Calculated properties

| Crystal | Symmetry | Method | Result |
|---|---|---|---|
| Ba₂SrCr₂O₆ | No. 139 | r2SCAN+U | electron mass (in the ab plane) 0.56 m_e |
| LiTaO₃ | No. 2 | r2SCAN | electron mass (at 17° from the normal to the ab plane) 2.8 m_e; electron mass (at 7° from [110]) 5.2 m_e; electron mass (at 17° from [1−10]) 16 m_e |
| Zn₃(VO)₂(PO₄)₄ | No. 42 | r2SCAN | electron mass (along b) 2.2 m_e; electron mass (along a) 2.4 m_e |
| Lu₂TiO₅ | No. 62 | r2SCAN | electron mass (along b) 1.7 m_e; electron mass (along c) 1.8 m_e |
| KTl2I3 | Immm | r2SCAN+rVV10 | electron mass (along b) 0.31 m_e; electron mass (along a) 0.50 m_e; electron mass (along c) 0.78 m_e |
| ordered ZnSn₀.₅Ge₀.₅N₂ | No. 82 | r2SCAN | electron mass (in the ab plane) 0.14 m_e; electron mass (along c) 0.14 m_e |
| C₁₀H₂₀MgO₁₂ | No. 2 | r2SCAN+rVV10 | electron mass (at 9° from [1−10]) 1.1 m_e; electron mass (at 20° from [110]) 2.7 m_e |
| Sr₃SnCl₈ | No. 139 | r2SCAN+rVV10 | electron mass (in the ab plane) 0.75 m_e; electron mass (along c) 12 m_e |